Q: What does PBEsol give for Al4AgO7 (C2/m)?
A: The volume per atom is 10 Å3/atom.

Q: What does r2SCAN+U give for CdV2O6H2 (Pnma)?
A: The volume per atom is 10 Å3/atom.

Task: estimate the r2SCAN result for ScH2Br (P2_1/m).
Answer: volume per atom 17 Å3/atom

Q: What does r2SCAN give for CaBaLi3PN4 (P2_1)?
A: The volume per atom is 13 Å3/atom.

Task: estimate the r2SCAN result for CdHgPt (P-62m).
Answer: volume per atom 19 Å3/atom

Q: What does r2SCAN+U+rVV10 give for Ba4Ti2O9 (P4/mmm)?
A: The volume per atom is 15 Å3/atom.

Q: What does LDA give for Ru4WZrSc2 (R-3m)?
A: The volume per atom is 15 Å3/atom.

Task: estimate the r2SCAN+rVV10 result for PdSeS (P2_1/c).
Answer: volume per atom 21 Å3/atom

Q: What does revTPSS give for TaHf3Mg5La7O24 (P1)?
A: The volume per atom is 13 Å3/atom.

Q: What does r2SCAN+rVV10 give for Sr3Zn3Te2O12 (Ia-3d)?
A: The volume per atom is 13 Å3/atom.

Task: estimate the r2SCAN+rVV10 result for SnIn2CdAs4 (I-42m).
Answer: volume per atom 28 Å3/atom

Task: estimate the r2SCAN+rVV10 result for WNaS3 (P-1).
Answer: volume per atom 23 Å3/atom

Q: What does r2SCAN give for Cu3Pt3Ru4Ir2O24 (Cmmm)?
A: The volume per atom is 10 Å3/atom.

Q: What does r2SCAN give for MnCo2Al4 (R-3m)?
A: The volume per atom is 13 Å3/atom.

Q: What does r2SCAN+U give for Ni2K3IO9 (P6_3/mmc)?
A: The volume per atom is 15 Å3/atom.

Task: estimate the r2SCAN+rVV10 result for MgK2Te2 (P-4m2).
Answer: volume per atom 35 Å3/atom

Q: What does r2SCAN give for CsSc2ZrTe2 (P4/mmm)?
A: The volume per atom is 29 Å3/atom.

Task: estimate the r2SCAN+rVV10 result for Rb4MgO3 (P-1).
Answer: volume per atom 22 Å3/atom

Task: estimate the r2SCAN result for Zr2NaN3 (P6_3/mmc).
Answer: volume per atom 13 Å3/atom

Q: What does r2SCAN give for BaZn2O3 (Immm)?
A: The volume per atom is 13 Å3/atom.

Q: What does r2SCAN0 give for CuY8Sr3F32 (Cm)?
A: The volume per atom is 13 Å3/atom.

Task: estimate the r2SCAN result for CaAl2SiO6 (C2).
Answer: volume per atom 11 Å3/atom

Task: estimate the PBEsol result for Zn4Ni3Ti (R-3m).
Answer: volume per atom 12 Å3/atom

Task: estimate the r2SCAN+U result for HfCu16Gd7O32 (P1).
Answer: volume per atom 11 Å3/atom